DFT results

## monoclinic hafnium(IV) oxide [P2_1/c], calcium–vacancy defect pair (Ca(Hf)–V(O)), oxygen site having 3 hafnium neighbours, mean distance 2.08 Å, excess of spin-up over spin-down worth 0 μB at charge +2 and 1 μB at charge +1, charge +2 relaxed to a metastable form
HISS results
remark: may be a broken-symmetry spin state; one charge is never the lowest (negative U); the host also self-traps holes; such values missed their lab check
vertical photoionization energy (hole release from charge +2): 2.24 eV

## bixbyite diindium trioxide, tin–vacancy defect pair (Sn(In)–V(O)), In site surrounded by 6 O atoms averaging 2.19 Å away, m_tot(q = +3) = 0 μB, m_tot(q = +2) = 1 μB
HSE06 results
remark: one charge is never the lowest (negative U); the pair isn't bound at some charges; such energies were too low in their lab check
vertical photoionization energy (electron release from charge +2): 0.98 eV

## hafnium zirconate [Pc], silicon-on-hafnium substitution (Si(Hf)), μ_tot(q = 0) = 0 μB, μ_tot(q = -1) = 1 μB, q = 0 in a metastable atomic configuration
HSE06 results
remark: such energies were too low in their lab check
vertical photoionization energy (electron release from charge -1): 2.88 eV